DFT results

Calculations on TiSe (space group Pnma) (-3.6% biaxial strain in the (001) plane) with r2SCAN meta-GGA yield a maximum distance from Ti to its first-shell neighbors of 2.963 Å and a strain perpendicular to the (001) plane of 3.266 %.
With r2SCAN meta-GGA, we obtain for TiMo4 (space group No. 12) (+2% isotropic strain within the (010) plane) a maximum distance from Ti to its first-shell neighbors of 2.831 Å and a strain perpendicular to the (010) plane of -1.899 %.
With r2SCAN meta-GGA, we obtain for Ti4PtNiAl6 (space group No. 44) (-0.5% isotropic strain within the (001) plane) a maximum distance from Ti to its first-shell neighbors of 2.937 Å and a strain perpendicular to the (001) plane of 0.406 %.
With r2SCAN meta-GGA, we obtain for Ti2Mo2CN (space group No. 44) (-4.5% isotropic strain within the (100) plane) a maximum distance from Ti to its first-shell neighbors of 2.175 Å and a strain perpendicular to the (100) plane of 4.054 %.
Calculations on Ti5Pb (space group No. 65) with r2SCAN meta-GGA yield a maximum distance from Ti to its first-shell neighbors of 3.095 Å.
With r2SCAN meta-GGA, we obtain for TiMo3N4 (space group No. 10) (+4.5% isotropic strain within the (001) plane) a maximum distance from Ti to its first-shell neighbors of 2.185 Å and a strain perpendicular to the (001) plane of -2.279 %.
Calculations on Ba3ZrTi2O9 (space group No. 38) (-0.5% isotropic strain within the (001) plane) with DFT (PBEsol) yield a maximum distance from Ti to its first-shell neighbors of 2.038 Å and a strain perpendicular to the (001) plane of 0.371 %.
Calculations on TiW2NiSi4 (space group No. 6) ([010] axis strained uniaxially by -1.2%) with r2SCAN meta-GGA yield a maximum distance from Ti to its first-shell neighbors of 2.691 Å.